DFT results

[DFT-r2SCAN] SrLaAuGa (F-43m), on the lattice of CaLaAuGa (remark: without LO-TO splitting): highest zone-center phonon frequency = 145 cm⁻¹
[DFT-PBEsol] MgScIrPb (F-43m) (remark: without LO-TO splitting): highest zone-center phonon frequency = 282 cm⁻¹
[DFT-PBEsol] RbClF2 (R-3m) (remark: without LO-TO splitting): highest zone-center phonon frequency = 459 cm⁻¹
[DFT-PBEsol] ScZrNi2 (P4/mmm) (remark: without LO-TO splitting): highest zone-center phonon frequency = 264 cm⁻¹
[PET-OMAD-S+D3(BJ) (machine-learned potential)] Bi3GaSe6 (R3m) (remark: without LO-TO splitting): highest zone-center phonon frequency = 206 cm⁻¹
[DFT-PBEsol] ZrCuIn (F-43m), on the lattice of ZrAuIn (remark: without LO-TO splitting): highest zone-center phonon frequency = 174 cm⁻¹
[DFT-PBEsol] SrAg2S2 (I41/amd), -1% uniaxial strain along [110] (remark: without LO-TO splitting): highest zone-center phonon frequency = 349 cm⁻¹
[DFT-r2SCAN] emplectite CuBiS2, -2.4% uniaxial strain along [001] (remark: without LO-TO splitting): highest zone-center phonon frequency = 322 cm⁻¹
[DFT-r2SCAN] BaMgPH (P63mc), -2% biaxial strain in the (0001) plane (remark: without LO-TO splitting): highest zone-center phonon frequency = 1200 cm⁻¹
[DFT-r2SCAN] TaMn (Pm-3m) (remark: without LO-TO splitting): highest zone-center phonon frequency = 237 cm⁻¹
[DFT (LDA)] InGa3Sb4 (R3m) (remark: without LO-TO splitting): highest zone-center phonon frequency = 222 cm⁻¹
[DFT-PBEsol] Ag3AuSe2 (R32), -1% uniaxial strain along [11-20] (remark: without LO-TO splitting): highest zone-center phonon frequency = 200 cm⁻¹
[GFN1-xTB (tight binding)] rutile-type RuO2, -0.75% biaxial strain in the (001) plane (remark: without LO-TO splitting): highest zone-center phonon frequency = 554 cm⁻¹ [measured: unstrained RuO2 (rutile, P42/mnm): highest zone-centre phonon = 715 cm⁻¹ (B2g, highest of Raman-active modes only, Raman scattering)]
[PET-OMat-S (machine-learned potential)] ScAuO2 (R-3m) (remark: without LO-TO splitting): highest zone-center phonon frequency = 633 cm⁻¹
[PET-MAD-S 1.6 (machine-learned potential)] WMoSiN (Pmm2) (remark: without LO-TO splitting): highest zone-center phonon frequency = 559 cm⁻¹
[r²SCAN+D3(BJ)] monoclinic SiAs (remark: without LO-TO splitting): highest zone-center phonon frequency = 524 cm⁻¹